DFT results

At the PBEsol level, Nb3Te in Pm-3n shows a volume of 17.7 Å³ per atom.